According to DFT (r2SCAN), CaPb₄Se₃S₂ (Cm) has a cell volume per atom of 27.8 Å³/atom. According to r²SCAN+D3(BJ)-ATM, scheelite-type lanthanum arsenate has a cell volume per atom of 13.2 Å³/atom. According to hybrid DFT (HSE06), Sr₃AuN (Pm3̄m) has a density of states within about 0.2 eV of the Fermi energy of 0.447 states/eV per atom, a Hill shear modulus of 23.45 GPa, a modulus of elasticity (Hill average) of 59.52 GPa, a c11 of 83.48 GPa, a c12 of 22.64 GPa and a c44 of 19.69 GPa. According to rSCAN, W2CuAl5 (P4/mmm) has a density of states within about 0.2 eV of the Fermi energy of 0.095 states/eV per atom. At the DFT (r2SCAN) level, Ga₆As₅N (P31m) shows a formation energy per atom of -0.39 eV atom⁻¹. At the DFT (r2SCAN) level, InAlS2 (C2/c) shows a minimum optical phonon frequency ω_min at the Γ point (imaginary modes negative) of 33.52 1/cm. At the DFT-LDA level, LaYMo₂N₆ (Amm2) (-2.25% biaxial strain in (010), no Poisson relaxation) shows a computed electronic band gap of 0.72 eV. At the DFT (PBEsol) level, BaSr₅Ni₂O₈ (C2) shows a bulk modulus K of 90 GPa. At the hybrid DFT (HSE06) level, tetragonal strontium carbide (I4/mmm) (+2.4% biaxial strain in (110), no Poisson relaxation) shows a computed electronic band gap of 3.09 eV. At the r²SCAN+rVV10 level, Rb₂Au₂Se₃S (Amm2) (remark: doubtful) shows a directionally averaged hole effective mass (harmonic mean) of 3.903 m0. At the PET-OMAD-S (machine-learned potential) level, Ca4NBiTe (Cmcm) (remark: without LO-TO splitting) shows a highest-frequency Γ mode without LO–TO splitting of 446 1/cm. At the r²SCAN+SOC level, Ca₂RuGaN (P4/mmm) shows a formation energy per atom of -0.58 eV atom⁻¹.